Task: estimate the HISS result for a sheet of CoFCl.
Answer: E_vac − E_VBM 8.54 eV

Q: What does r²SCAN give for a (010)-oriented Ga6PAs5 surface in Cm, #8 (film thickness 17.9 Å)?
A: The E_vac − E_VBM is 5.18 eV.

Task: estimate the r²SCAN result for a (11-20)-oriented ordered In0.25Al0.75P0.5As0.5 surface in R3m, #160 (film thickness 10.0 Å).
Answer: E_vac − E_VBM 5.64 eV

Task: estimate the HSE06 result for a (11-20)-oriented Sc2PBi surface in P63/mmc, #194 (film thickness 3.8 Å).
Answer: E_vac − E_VBM 5.84 eV

Task: estimate the TM result for a sheet of manganese disulfide.
Answer: E_vac − E_VBM 5.85 eV

Task: estimate the HSE12 result for the (100) surface of H2MnOCl2 in Pnma (13.3 Å film).
Answer: E_vac − E_VBM 7.27 eV

Task: estimate the r²SCAN result for a (110)-oriented elpasolite K2NaCrF6 surface (film thickness 11.7 Å).
Answer: E_vac − E_VBM 5.33 eV

Q: What does PBEsol give for a (010)-oriented ordered In0.6Ga0.4As0.6Sb0.4 surface in Imm2, #44 (film thickness 4.3 Å)?
A: The E_vac − E_VBM is 4.55 eV.

Task: estimate the HSEsol result for the (100) surface of PuOBr in P4/nmm (4.0 Å film).
Answer: E_vac − E_VBM 5.57 eV

Task: estimate the AM05 result for a (11-20)-oriented ordered Rb0.5Na0.5PbAs surface in P3m1, #156 (film thickness 4.3 Å).
Answer: E_vac − E_VBM 2.44 eV

Task: estimate the r²SCAN+D3(BJ) result for a sheet of AsSeCl in C2/m, #12 (3-layer slab).
Answer: E_vac − E_VBM 6.14 eV

Q: What does r²SCAN+D3(BJ) give for a sheet of Hf5S5Se3Te2 in Cm (1 layer)?
A: The E_vac − E_VBM is 5.21 eV.

Task: estimate the PBEsol result for a sheet of scandium tantalate in P2/m, #10 (2-layer slab).
Answer: E_vac − E_VBM 8.16 eV

Q: What does vdW-DF3-opt2 give for the (100) surface of Na2CdSiSe4 in I-42m (11.2 Å film)?
A: The E_vac − E_VBM is 6.06 eV.

Q: What does mTASK give for a sheet of ScBiSb2Se6 (remark: doubtful)?
A: The E_vac − E_VBM is 5.46 eV.

Q: What does r²SCAN give for a sheet of Li2PdI6?
A: The E_vac − E_VBM is 6.46 eV.

Task: estimate the HISS result for a substitutional S impurity at the Br site (next to 2 Th) in a sheet of SrThBr6 (1-in-24 replacement) (remark: doubtful).
Answer: E_vac − E_VBM 7.82 eV

Task: estimate the rVV10 result for a sheet of ZrS2I2 in P-1, #2 (1L).
Answer: E_vac − E_VBM 6.17 eV

Task: estimate the HSEsol result for the (11-20) surface of RbScHgBr6 in P312 (14.1 Å film).
Answer: E_vac − E_VBM 7.71 eV

Task: estimate the PBEsol result for the (110) surface of Sn2GeSi in I-42d (8.6 Å film, hydrogen-capped).
Answer: E_vac − E_VBM 4.51 eV

Task: estimate the PBEsol result for the (010) surface of brookite TiO2 in Pbca (4.6 Å film).
Answer: E_vac − E_VBM 8.09 eV
Experimentally, TiO2 (anatase, I41/amd) has an ionisation energy of 7.3 eV (valence band maximum relative to vacuum).

Task: estimate the HSE06 result for a (111)-oriented vacancy-ordered double perovskite cesium tellurium bromide surface (film thickness 18.8 Å).
Answer: E_vac − E_VBM 6.38 eV

Q: What does HSE06 give for a substitutional Sb impurity at the Hf site in a sheet of HfZr2S6 (1-in-4 replacement)?
A: The E_vac − E_VBM is 6.48 eV.

Q: What does r²SCAN+rVV10 give for a sheet of PbGeI4 in C2/m, #12 (3-layer slab)?
A: The E_vac − E_VBM is 6.24 eV.